Calculated properties

Q: What does r²SCAN give for Na2Ho2B2TeO10 [P21/c] (at 600 K)?
A: The a-axis lattice thermal conductivity is 1.5 W m⁻¹ K⁻¹, the lattice thermal conductivity κ$_{l}$ in the b direction is 2.0 W m⁻¹ K⁻¹ and the κ$_{L}$,c is 2.3 W m⁻¹ K⁻¹.

Q: What does r²SCAN give for LaDy$_{3}$S$_{6}$ (lanthanum dysprosium sulfide) [P2$_{1}$/m, monoclinic] (at 600 K)?
A: The a-axis lattice thermal conductivity is 1.3 W m⁻¹ K⁻¹, the lattice thermal conductivity κ$_{l}$ in the b direction is 2.1 W m⁻¹ K⁻¹ and the κ$_{L}$,c is 1.7 W m⁻¹ K⁻¹.

Q: What does r2SCAN+U and HSE06 give for KCe(SO$_{4}$)$_{2}$·H$_{2}$O [P2$_{1}$/c, monoclinic]?
A: The frequency of the most intense IR-active phonon is 1110 cm-1, the intensity of the strongest infrared line is 1347 km/mol, the infrared intensity sum is 10205 km/mol and the ω$_{LO}$,max is 3580 cm-1.

Q: What does r²SCAN give for Tb$_{2}$O(SeO$_{3}$)$_{2}$ [P4$_{2}$/ncm, tetragonal] (at 300 K)?
A: The upper cut-off frequency enclosing 50% of the integrated spectral thermal conductivity κ(ω) for 100 nm grains is 64 cm-1 and the upper cut-off frequency enclosing 90% of the integrated spectral thermal conductivity κ(ω) for 100 nm grains is 414 cm-1.

Task: estimate the r2SCAN+rVV10 result for Zn$_{3}$BeTe$_{4}$ (zinc beryllium telluride) [I$\bar{4}$2m, tetragonal] (at 600 K).
Answer: frequency ω at which the normalized cumulative κ$_{L}$ reaches 50% 32 cm-1 and frequency ω at which the normalized cumulative κ$_{L}$ reaches 90% 77 cm-1

Q: What does r2SCAN+rVV10 give for BiBr$_{3}$ (bismuth bromide) [C2/m, monoclinic]?
A: The specific heat at constant volume at 298 K is 0.218 J/g·K.

Q: What does r2SCAN + SOC give for Ag$_{3}$CrO$_{4}$Cl [P4/nmm, tetragonal] (remark: The undoped crystal's own electrons and holes change the coefficient by 10 μV/K or more up to 10¹⁸ per cm³ at 900 K, and the second set's often at heavier doping and lower temperature too. Those values hang on the gap, and on giving electrons and holes the same relaxation time. r2SCAN usually makes a gap too narrow. HSE06 gives these bands a gap of 2.25 eV)?
A: The thermoelectric power of the undoped crystal at 900 K is 270 uV/K.

Q: What does HSE06 + SOC give for CuInS$_{2}$ (copper indium sulfide) [Pna2$_{1}$, orthorhombic]?
A: The thermoelectric power of the undoped crystal at 900 K is -508 uV/K.

Task: estimate the r2SCAN and r2SCAN+rVV10 result for ZrSnTe$_{4}$ (zirconium tin telluride) [Cmc2$_{1}$, orthorhombic].
Answer: static dielectric constant κ 16.3

Q: What does r²SCAN give for Mg2Al3CrS8 [R-3m] (at 600 K)?
A: The a-axis κ$_{ph}$ within one 100 nm crystallite is 3.9 W m⁻¹ K⁻¹, the lattice thermal conductivity κ$_{L}$ of an individual 100 nm crystallite along the b axis is 3.9 W m⁻¹ K⁻¹ and the c-axis κ$_{ph}$ within one 100 nm crystallite is 4.3 W m⁻¹ K⁻¹.

Q: What does r2SCAN+rVV10 give for Rb$_{2}$CoFeS$_{4}$ (rubidium cobalt iron sulfide) [Fddd, orthorhombic] (at 300 K) (remark: These force constants put the top of the spectrum at 394 cm⁻¹, where frozen waves give 440, so the fit is doubtful)?
A: The third- to second-order force ratio F$_{3}$/F$_{2}$ in percent at classical thermal displacements is 24, the Γ$_{4ph}$ as a percentage of Γ$_{total}$ for heat-carrying phonons is 11 and the percentage of κ$_{lat}$ carried by phonon coherences is 12.

Task: estimate the PBEsol on HSE06 bands + SOC result for electron carriers in ordered Ga$_{0.25}$Al$_{0.75}$Sb [P$\bar{4}$3m, cubic].
Answer: m*$_{DOS}$ (all valleys, 300 K) 0.14 m₀, effective density of states (300 K) 0.13 ×10¹⁹ per cm³, modelled thermopower at room temperature for a carrier density of 1 × 10¹⁸ cm⁻³ -200 uV/K, modeled maximum power factor at room temperature 28 μW/(cm K²), high-frequency dielectric constant 11.4 and static dielectric constant 12.7

Task: estimate the HSE06 + SOC result for hole-type charge carriers in Ba$_{2}$Pd(PO$_{4}$)$_{2}$ [C2/m, monoclinic].
Answer: Seebeck coefficient S at room temperature and doping concentration 1e+18 cm⁻³ 751 uV/K, Seebeck coefficient S at room temperature and doping concentration 1e+19 cm⁻³ 552 uV/K, Seebeck coefficient S at room temperature and doping concentration 1e+20 cm⁻³ 353 uV/K and Seebeck coefficient S at room temperature and doping concentration 1e+21 cm⁻³ 147 uV/K

Task: estimate the r2SCAN + SOC result for hole-type charge carriers in Ba$_{2}$MgSbAs [Cmc2$_{1}$, orthorhombic] (remark: The undoped crystal's own electrons and holes change the coefficient by 10 μV/K or more up to 10¹⁸ per cm³ at 900 K, and the second set's often at heavier doping and lower temperature too. Those values hang on the gap, and on giving electrons and holes the same relaxation time. r2SCAN usually makes a gap too narrow. HSE06 gives these bands a gap of 1.24 eV).
Answer: Seebeck coefficient S at T = 900 K and doping concentration 1e+18 cm⁻³ 609 uV/K, Seebeck coefficient S at T = 900 K and doping concentration 1e+19 cm⁻³ 439 uV/K, Seebeck coefficient S at T = 900 K and doping concentration 1e+20 cm⁻³ 251 uV/K and Seebeck coefficient S at T = 900 K and doping concentration 1e+21 cm⁻³ 97 uV/K

Q: What does r2SCAN+U give for Mn$_{2}$TiO$_{6}$ (manganese titanium oxide) [P$\bar{3}$1m, trigonal]?
A: The per-axis rms displacement of Mn atoms from equilibrium at 298 K is 0.050 Å, the per-axis rms displacement of Ti atoms from equilibrium at 298 K is 0.060 Å and the per-axis rms displacement of O atoms from equilibrium at 298 K is 0.063 Å.

Task: estimate the r2SCAN + SOC result for the Ba-Sn compound Ba$_{5}$Sn$_{3}$ [I4/mcm, tetragonal] (remark: The undoped crystal's own electrons and holes change the coefficient by 10 μV/K or more up to 10²⁰ per cm³ at 300 K, up to 10²⁰ at 600 K and up to 10²¹ at 900 K, and the second set's often at heavier doping and lower temperature too. Those values hang on the overlap, and on giving electrons and holes the same relaxation time. r2SCAN can close a real gap. HSE06 gives these bands no gap).
Answer: intrinsic σ/τ at room temperature 13 ×10¹⁸ per Ω m s, intrinsic σ/τ at 600 K 17 ×10¹⁸ per Ω m s and intrinsic σ/τ at 900 K 21 ×10¹⁸ per Ω m s